First-principles data

According to r2SCAN+rVV10 shifted to the HSE06 gap, RaHgBr₄ (space group I4₁/amd, #141) has a static index of refraction (electronic only) of 1.83, an ε_inf of 3.34, a 589 nm refractive index of 1.90, a long-wavelength refractive-index anisotropy of 0.103, a birefringence at 589 nm of 0.124 and an Abbe number (νd) of 15. According to r²SCAN, SrPdAuIn₂ (space group P4/nmm, #129) has a DOS at EF of 0.45 per eV per atom. According to r²SCAN, Y₃Mg₃PtGe₂ (space group P-62m, #189) has a wavelength of the dip in reflectivity of 520 nm and a reflectance at the dip of 42 %. At the r²SCAN level, CsZn₃F₉ (space group P6/mmm, #191) shows a N_3d(EF) of Zn in states/(eV·Zn atom) of 0.50 and a N_2p(EF) of F in states/(eV·F atom) of 0.35.